rMS-RPBEl gives the (110) surface plane of Zr2NbIn (#123) (d_slab = 12.4 Å) (remark: doubtful: it includes the strain energy of another functional's geometry) a surface energy σ of 1.63 J m⁻².
r²SCAN gives the (10-10) surface plane of Pd2Au3CuSn6 (#164) (d_slab = 10.9 Å) a surface energy σ of 0.80 J m⁻².
PET-MAD-S 1.6 (machine-learned potential) gives the (110) surface plane of V3SiC (#63) (d_slab = 8.6 Å) a surface energy σ of 3.06 J m⁻².
PBEsol gives the (11-20) surface plane of CsSrSbBr6 (#149) (d_slab = 15.2 Å) a surface energy σ of 0.12 J m⁻².